Crystal	System	Theory	Remark	Formation energy (against CH4(g), H2O(g) and H2(g)) [eV]	Change in adsorption energy from the clean surface (positive if weaker) [eV]
HCO(ads) on CH2CHCH2-precovered Ir(211) with a CH2CHCH2 areal density of 1.8 × 10^14 cm⁻²	slab area 1.09 × 10⁻¹⁴ cm² per cell	r2SCAN+rVV10//rev-vdW-DF2	the same calculation in rev-vdW-DF2 missed its lab check on clean surfaces	0.78	0.08